When an unsupported (10-10) nanosheet of 6 cation layers taken from the wurtzite polymorph of GaN (P6_3mc) (bare 2×1 supercell of 33 Å² with 1 In substituting for Ga, dopants in cation layer 2 from the surface) is calculated with PBEsol on r²SCAN+rVV10 geometries (remark: not checked against measurements), the solution energy (taking up wurtzite InN and giving off wurtzite GaN) is 0.244 eV per In and the change in vacuum-level offset upon doping (face nearer the dopants minus far face) is -0.16 eV.
We ran r²SCAN+rVV10 on an unsupported (0001) nanosheet of 7 cation layers taken from the wurtzite polymorph of ZnO (P6_3mc) (2×2 cell, with 2 × (OH⁻ added on the positive face and H⁺ added on the negative face), doped with 1 In for Zn and 1 N for O per 36 Å² cell, dopants in the outermost cation layer at the polarization's negative face) (remark: not checked against measurements) and found that its solution energy (taking up bixbyite In2O3 and NH3 and giving off wurtzite ZnO and H2O) is 1.228 eV per In.
When a slab model of the orthorhombic Pca21 ZrO<sub>2</sub> (100) surface (free-standing, 6 cation layers) (polar c axis, 1×2 surface cell (51 Å²), unpassivated, 2 In_Zr + 1 V_O per cell, In in the surface cation layer) is calculated with r²SCAN on r²SCAN+rVV10 geometries (remark: not checked against measurements; the doped film is only metastable), the dopant solution energy per In atom, bixbyite In<sub>2</sub>O<sub>3</sub> consumed and monoclinic ZrO<sub>2</sub> released is 0.295 eV per In and the change in vacuum-level offset upon doping (face nearer the dopants minus far face) is -0.02 eV.
We ran LDA on r²SCAN+rVV10 geometries on a slab model of the orthorhombic Pca21 Hf<sub>0.5</sub>Zr<sub>0.5</sub>O<sub>2</sub> (001) surface (free-standing, 6 cation layers) (P along c, Hf and Zr in alternate planes, 1×2 periodicity, 2 OH⁻ on the positive polar surface and 2 H⁺ on the negative polar surface, doping 2 In_Hf and 1 V_O per 53 Å², dopant sites in the central layers) (remark: not checked against measurements; includes a rearrangement of a face) and found that its dopant solution energy per In atom, bixbyite In<sub>2</sub>O<sub>3</sub> consumed and monoclinic HfO<sub>2</sub> released is 0.262 eV per In.